Simulation summary

Within ωB97M(2)//PBE0-D3(BJ), the gas-phase reaction Zn(guan)2 → Zn(guan) + guan (guan: N,N'-diisopropyl-2-dimethylamidoguanidinato) (remark: not checked against measurements) is found to have a bond dissociation enthalpy at 298 K of 384.6 kJ/mol.
the gas-phase reaction SnMe2Cl2 → SnMeCl2 + Me was studied in PBE0-D3(BJ), where its bond dissociation enthalpy at 298 K equals 276.2 kJ/mol and its reaction entropy at 298 K and 1 bar equals 162 J/(mol K).
the gas-phase reaction SiF3(OiPr) → SiF2(OiPr) + F was studied in CCSD(T)//PBE0-D3(BJ), where its bond dissociation enthalpy at 298 K equals 688.3 kJ/mol.
the gas-phase reaction InBr3(OH2) → InBr3 + H2O was studied in ωB97M-V//PBE0-D3(BJ) (remark: this method missed its lab check), where its bond dissociation enthalpy at 298 K equals 72.8 kJ/mol, its Gibbs energy of reaction at 298 K and 1 bar equals 36 kJ/mol, its Gibbs energy of reaction at 500 K and 1 bar equals 11 kJ/mol and its Gibbs energy of reaction at 700 K and 1 bar equals -14 kJ/mol.
Within PBE0-D3(BJ), the gas-phase reaction SiF4(OH2) → SiF4 + H2O (remark: not checked against measurements; a ligand is only loosely held) is found to have a bond dissociation enthalpy at 298 K of 10.8 kJ/mol and a reaction entropy at 298 K and 1 bar of 92 J/(mol K).
Within ωB97M(2)//PBE0-D3(BJ), the gas-phase reaction TiBr(OMe)3 → Ti(OMe)3 + Br is found to have a bond dissociation enthalpy at 298 K of 359.5 kJ/mol.
Within ωB97M(2)//PBE0-D3(BJ), the gas-phase reaction Fe(guan)3 → Fe(guan)2 + guan (guan: N,N'-diisopropyl-2-dimethylamidoguanidinato) (remark: not checked against measurements; a ground state's spin is unsure) is found to have a bond dissociation enthalpy at 298 K of 168.3 kJ/mol.
Within ωB97M(2)//PBE0-D3(BJ), the gas-phase reaction InCpCl2 → InCpCl + Cl (remark: not checked against measurements) is found to have a bond dissociation enthalpy at 298 K of 362.9 kJ/mol.
the gas-phase reaction BHI2 → BI2 + H was studied in CCSD(T)//PBE0-D3(BJ) (remark: not checked against measurements), where its bond dissociation enthalpy at 298 K equals 421.6 kJ/mol.
the gas-phase reaction Ru(CO)4(PF3) → Ru(CO)3(PF3) + CO was studied in PBE0-D3(BJ) (remark: this method missed its lab check), where its bond dissociation enthalpy at 298 K equals 153.4 kJ/mol and its reaction entropy at 298 K and 1 bar equals 149 J/(mol K).
Within PBE0-D3(BJ), the gas-phase reaction Ge(iPr-amd)2 → Ge(iPr-amd) + iPr-amd (iPr-amd: N,N'-diisopropylacetamidinato) (remark: not checked against measurements) is found to have a bond dissociation enthalpy at 298 K of 281.3 kJ/mol and a reaction entropy at 298 K and 1 bar of 246 J/(mol K).
Within ωB97M-V//PBE0-D3(BJ), the gas-phase reaction HfCl3(OiPr) → HfCl2(OiPr) + Cl (remark: not checked against measurements) is found to have a bond dissociation enthalpy at 298 K of 512.6 kJ/mol, a Gibbs energy of reaction at 298 K and 1 bar of 473 kJ/mol, a Gibbs energy of reaction at 500 K and 1 bar of 445 kJ/mol and a Gibbs energy of reaction at 700 K and 1 bar of 418 kJ/mol.